Simulation summary

| compound | space group | system | functional | remark | largest host-atom relaxation distance [Å] |
|---|---|---|---|---|---|
| cubic NpAl$_{3}$ | Pm-3m | neutral B in an interstitial position (B$_{i}$), 32-atom cell | GGA-PBEsol | not the ground state | 1.219 |
| monoclinic In$_{2}$GaBP$_{4}$ | Pm | neutral F in an interstitial position (F$_{i}$), 32-atom cell | r²SCAN | - | 1.498 |
| orthorhombic SrLa$_{5}$In$_{6}$ | Immm | neutral native In interstitial (In$_{i}$), 24-atom cell | r²SCAN | - | 1.202 |
| rhombohedral Ag2RhCl6 | R-3 | neutral interstitial O atom, 36 atoms/cell | r²SCAN+D3(BJ) | - | 0.888 |
| monoclinic CaPt$_{2}$Zn | C2/m | neutral H in an interstitial position (H$_{i}$), 36-atom cell | r²SCAN | - | 0.113 |
| cubic MgTlF$_{3}$ | Pm-3m | neutral native Tl interstitial (Tl$_{i}$), 40-atom cell | r²SCAN | - | 0.646 |
| orthorhombic Ti$_{5}$Ru$_{6}$Al | Immm | neutral H in an interstitial position (H$_{i}$), 24-atom cell | r²SCAN | - | 0.082 |
| trigonal SrIrRhO$_{6}$ | P312 | neutral H in an interstitial position (H$_{i}$), 27-atom cell | r²SCAN | - | 0.205 |
| tetragonal MgTiPd$_{14}$ | P4/mmm | neutral O in an interstitial position (O$_{i}$), 32-atom cell | r²SCAN | - | 0.250 |
| La7Ir3 | P63mc | neutral Ir interstitial, 40-atom cell | r²SCAN | - | 0.118 |
| monoclinic CdHg$_{4}$ZnS$_{6}$ | Cm | neutral native Zn interstitial (Zn$_{i}$), 36-atom cell | GGA-PBEsol | - | 0.252 |
| tetragonal Ba$_{2}$Au | I4/mmm | neutral native Ba interstitial (Ba$_{i}$), 27-atom cell | r²SCAN | - | 0.423 |
| orthorhombic Ti$_{2}$Cl$_{3}$I$_{3}$ | Amm2 | neutral Xe in an interstitial position (Xe$_{i}$), 32-atom cell | rVV10 | - | 1.312 |
| orthorhombic W$_{2}$TiMoTe$_{8}$ | Pmm2 | neutral native Te interstitial (Te$_{i}$), 24-atom cell | r²SCAN+rVV10 | doubtful: a reported test of magnetic order or of stability may not show what is said of it | 1.703 |
| tetragonal Ca$_{2}$La$_{4}$As$_{3}$N$_{2}$ | I4/mmm | neutral antisite La on the Ca sublattice (La$_{Ca}$), 33-atom cell | r²SCAN | - | 0.261 |
| tetragonal ZrIr$_{2}$Cu | P4/mmm | neutral C in an interstitial position (C$_{i}$), 32-atom cell | r²SCAN | - | 0.145 |